DFT results

We ran GGA-PBEsol on a Pd5Ni2(100) slab (No. 139) (film 5.4 angstroms in thickness) (remark: doubtful: the cells may differ in a second way, such as a distortion that only some of them made, so their differences needn't come from the stated change) and found that its distance between the film's outermost nuclei is 4.641 Å. When Mn2ClI5 (No. 38) is calculated with PBEsol+DMFT, the largest lasting moment of a d shell in the paramagnet is 4.332 μB and the largest instantaneous moment of a d shell is 4.421 μB.